Compound, Symmetry, Case, Theory, Result, experiment
SnCa6O8, Fm-3m, -, r²SCAN+rVV10, magnetic moment 0.00 μB per atom, -
Hf3Ga3C, Fd-3m, -, r²SCAN, volume 16.1 A^3/atom, -
CaBi2Ta2O9, I4/mmm, -, G0W0 with spin-orbit coupling, calculated energy band gap 3.15 eV, -
chalcopyrite GaAgS2, -, -, phonons at Γ and the response to a field (r²SCAN), AMSET input static dielectric constant ε0 9.0; effective PO phonon energy ħω_PO 37 meV, -
NiBi2O6, P42/mnm, -, HSE06, "highest zone-centre vibrational wavenumber from HSE06, excluding the LO shift 702 cm^-1; maximum IR mode intensity calculated with HSE06 1992 km/mol per formula unit; HSE06 total integrated infrared absorption intensity per unit volume 58.53 km/mol per Å³; strongest IR line intensity normalized to the sum of all IR intensities, calculated with HSE06 30 %", -
orthorhombic CaHfO3, Pnma, -, r²SCANh, formation enthalpy -3.67 eV per atom, "formation enthalpy = -425.1 kcal/mol, or -3.687 eV/atom (298 K)"
SrTi5O11, Pnma, -, r²SCAN, formation enthalpy -3.36 eV per atom, -
V2Al4O9, P-3c1, -, r²SCAN+U, formation enthalpy -3.08 eV per atom, -
orthorhombic SiAs2, -, -, r²SCAN+D4, calculated Kane energy EP of the lowest direct interband transition 0.37 eV, -
ZrY, Pbcm, -, r²SCAN, formation enthalpy 0.06 eV per atom, -
Sc2MgS3, C2/m, -, r²SCAN, magnetic moment 0.00 μB per atom, -
GdMnGe2O7, Cmme, -, r²SCAN+U, formation enthalpy -2.43 eV per atom, -
Pb3CdY2, Cmmm, -, "r²SCAN, with independent particles", imaginary part of the film's refractive index at 248 nm 2.47; film n at 248 nm 1.46, -
Cu2YGe2, I4/mmm, -, linear response in r²SCAN, electron-phonon interaction constant λ 0.27, -
RhHf3O, Cmcm, (010) surface, r²SCAN, E_vac − EF 3.74 eV, -
rhombohedral Sb2Te3, R-3m, -, vdW-DF-cx, area-normalized exfoliation energy 25.3 meV/Å², -